Pt₂TaS₆ (space group C2/m, No. 12) by TM → density of states within about 0.2 eV of the Fermi energy 0.567 states/eV per atom
CoPdZrSi2 (space group C2) by DFT (PBEsol) → density of states within about 0.4 eV of the Fermi energy 0.614 states/eV per atom, ΔE vs. I4̄m2 order -25.69 meV atom⁻¹
Sb2Ga2Se3Te3 (space group P2/m) by rev-vdW-DF2 → atomic volume 28 Å3/atom
Zr2TiNi2Si3 (space group Cmc21) by vdW-DF-C09 → calculated Eg 0.0 eV
Na₂HCl (space group P4/mmm, No. 123) by DFT (PBEsol) → elastic stiffness constant C13 10.13 GPa, elastic stiffness constant C33 53.10 GPa, elastic stiffness constant C44 12.98 GPa, Poisson's ratio (Hill) 0.231, longitudinal wave velocity of the polycrystalline aggregate 5.094 km s⁻¹, speed of sound (shear waves, polycrystal) 3.014 km s⁻¹
CrPt9Ag2 (space group P4/mmm), spins ferromagnetic by HSE03 → calculated Eg 0.0 eV
ordered Y₂Hf₀.₅Zr₁.₅O₇ (space group R3̄m, No. 166), (0001) in-plane biaxial strain of -3% by WC → calculated Eg 2.7 eV
LiPtPd₂ (space group P4/mmm, No. 123) by DFT (r2SCAN) → density 12.10 g/cm3, average nearest-neighbor distance 2.712 Å, a-axis lattice constant 3.872 Å, lattice parameter c 3.797 Å, mean bond length between the Li site and its 12 nearest neighbours 2.720 Å
Fe₄PtNi (space group P6/mmm, No. 191), (0001) in-plane biaxial strain of -1% by EAM (force field) → atomic volume 11 Å3/atom
PtNi₄ (space group I4/m, No. 87), (001) in-plane biaxial strain of +0.8% by DFT (PBEsol) → magnetic moment 0.6 μB/atom
FePt₅ (space group C2/m, No. 12), (100) in-plane biaxial strain of +1% by DFT (PBEsol) → density of states within about 0.2 eV of the Fermi energy 1.084 states/eV per atom, spin polarization near EF -8.42 %, maximum local spin moment 3.140 Bohr magnetons, total energy per atom referenced to zero strain 2.632 meV atom⁻¹, ⟨σ∥⟩ (tension positive) 2.773 GPa
Li₂HAsS₄ (space group P1, No. 1) by DFT (r2SCAN) → formation energy -0.7 eV atom⁻¹
ordered LaIr₂Ge₀.₅Si₁.₅ (space group P4̄m2, No. 115) by PET-OMat-S (machine-learned potential) → elastic stiffness constant C44 74.16 GPa, Poisson's ratio (Hill) 0.327, longitudinal wave velocity of the polycrystalline aggregate 4.666 km s⁻¹, speed of sound (shear waves, polycrystal) 2.367 km s⁻¹, Debye temperature derived from elastic moduli 301.0 K
CdAl₂B₆ (space group P6/mmm, No. 191) by SG4 (remark: without LO-TO splitting) → highest phonon wavenumber at q = 0 (without LO–TO splitting) 926 1/cm
UCr2 (space group Fd-3m) by DFT (r2SCAN) (remark: without LO-TO splitting) → highest phonon wavenumber at q = 0 (without LO–TO splitting) 381 1/cm
Sc₄P₂SbAsO₁₆ (space group Immm, No. 71) by MS1 → E_onset (α = 10 μm⁻¹) 5.157 eV, optical reflectivity at a wavelength of 589 nm 12.68 %, n(589 nm) 2.106, extinction coefficient at 589 nm 0.004, n(193 nm) 2.362, extinction coefficient at 193 nm 0.755